DFT results

InO3Sc in R32, No. 155 / GGA-PBEsol (remark: doubtful: it includes the strain energy of another functional's geometry) / formation energy -2.59 eV atom⁻¹
CMoNNb in P63mc, No. 186 / PET-MAD-S 1.6 (machine-learned potential) / formation energy -0.57 eV atom⁻¹
HfAl2Ru3 in P-3m1 / GGA-PBEsol / formation energy -0.71 eV atom⁻¹
Nb2O10TaV in P1, No. 1 / GGA-PBE / formation energy -2.59 eV atom⁻¹
ordered Al0.375In0.625P0.25As0.25Sb0.5 in Cm, No. 8 / GGA-PBEsol / formation energy -0.15 eV atom⁻¹
Mo2Te8TiW in Pm, No. 6, 2D sheet, thickness 1 layer / PET-OMat-S (machine-learned potential) (remark: doubtful: it includes the strain energy of another functional's geometry) / formation energy -0.26 eV atom⁻¹
BrCl3H8Li4O4 in Pm, No. 6 / PBE+D2 (remark: doubtful: it includes the strain energy of another functional's geometry) / formation energy -1.46 eV atom⁻¹
alpha-Si3N4 in P31c / DFT-LDA (remark: doubtful: it includes the strain energy of another functional's geometry) / formation energy -1.48 eV atom⁻¹; vs measured: formation enthalpy = -850.9 kJ/mol, or -1.26 eV/atom (α)
indium gallium zinc oxide in R3m, No. 160 / GGA-PBEsol (remark: doubtful: it includes the strain energy of another functional's geometry) / formation energy -1.73 eV atom⁻¹
AuHg3O2 in Pmma, No. 51 / PBE+D3(BJ) / formation energy -0.07 eV atom⁻¹
scheelite-type KTcO4 in I41/a / GGA-PBEsol / formation energy -1.81 eV atom⁻¹; vs measured: formation enthalpy = -1035.1 kJ/mol (298 K)
N3TaVW in P-6, No. 174 / PET-OMat-S (machine-learned potential) / formation energy -0.86 eV atom⁻¹
Fe3Ni2 in C2/m, No. 12 / LAK (remark: doubtful: it includes the strain energy of another functional's geometry) / formation energy 0.00 eV atom⁻¹
In5Ga3Te8 in C2 / DFT-LDA / formation energy -0.24 eV atom⁻¹
C40 tantalum digermanide / r2SCAN+rVV10 (remark: doubtful: it includes the strain energy of another functional's geometry) / formation energy -0.22 eV atom⁻¹
ordered Mn3Si0.75Ge0.25 in Pm-3m, No. 221 / PW91 (remark: doubtful: it includes the strain energy of another functional's geometry) / formation energy -0.24 eV atom⁻¹